formula & case & method & remark & impurity-induced excess boundary resistance (resistance × area) [fΩ m²] & RA product [fΩ m²] & average reflection probability R [%] & conductance per area from the Landauer formula [×10¹⁵ S/m²] \\
\hline
Co-decorated Σ5(001) twist GB in fcc-Ir & substituting for Ir, 2.71 solute atoms per nm² & PBEsol + Landauer transport & the same calculation in r2SCAN missed its lab check on pure metals' clean boundaries; the functionals differ widely on the added resistance; what a magnetic solute adds depends strongly on the functional; the functionals differ on the solute's moment; may not be converged & 0.050 & 0.650 & 57.0 & 0.8766 \\
Ti at the Σ19 (331)[11̄0] symmetric tilt grain boundary in fcc Al & substituting for Al, 2.88 solute atoms per nm² & PBEsol + Landauer transport & the same calculation in r2SCAN missed its lab check on pure metals' clean boundaries; may not be converged & 0.268 & 0.606 & 46.9 & 0.7733 \\